Simulation summary

bismuthyl fluoride (BiOF) [P-43m, no. 215], ion: F, by: vacancy, directions: 3
functional: PBEsol (on a learned potential's structures, which DFT didn't relax again where its forces were small, with any size correction from that potential's own relaxations)
fluorine vacancy migration energy for three-dimensional diffusion: 0.36 eV